Simulation summary

Ag3Cu2Pd2 in Cmmm by DFT-r2SCAN -> R(450 nm) 56 %, R(550 nm) 59 %, R(633 nm) 64 %, R(650 nm) 64 %
Mo2Ta3W4 in P-3m1 by DFT-r2SCAN -> R(450 nm) 55 %, R(550 nm) 57 %, R(633 nm) 60 %, R(650 nm) 61 %
LaMgRu in C2/m by DFT-r2SCAN -> R(450 nm) 53 %, R(550 nm) 54 %, R(633 nm) 58 %, R(650 nm) 58 %
Mg2N6Nb3Ta in C2/m by DFT-r2SCAN -> R(450 nm) 53 %, R(550 nm) 55 %, R(633 nm) 57 %, R(650 nm) 57 %
AsLa3Te2 in Immm by r2SCAN+rVV10 -> R(450 nm) 25 %, R(550 nm) 22 %, R(633 nm) 16 %, R(650 nm) 15 %
CaMg4Sn3 in P4/mmm by DFT-r2SCAN -> R(450 nm) 58 %, R(550 nm) 54 %, R(633 nm) 51 %, R(650 nm) 50 %
antiperovskite Nd3PbN in Pm-3m by r2SCAN+rVV10 -> R(450 nm) 45 %, R(550 nm) 44 %, R(633 nm) 48 %, R(650 nm) 47 %
Mg2Pd8Ti in C2/m by DFT-r2SCAN -> R(450 nm) 64 %, R(550 nm) 66 %, R(633 nm) 66 %, R(650 nm) 66 %
Sr2Pd5In4 in Fmmm by DFT-r2SCAN -> R(450 nm) 49 %, R(550 nm) 58 %, R(633 nm) 63 %, R(650 nm) 63 %
Al3LiNi4 in P4/mmm by DFT-r2SCAN -> R(450 nm) 44 %, R(550 nm) 46 %, R(633 nm) 56 %, R(650 nm) 57 %
ordered Hf0.5Zr2.5Si2 in P4/m by DFT-r2SCAN -> R(450 nm) 43 %, R(550 nm) 48 %, R(633 nm) 51 %, R(650 nm) 51 %
SnTe2 in P21/m by r2SCAN+rVV10 -> R(450 nm) 53 %, R(550 nm) 54 %, R(633 nm) 57 %, R(650 nm) 58 %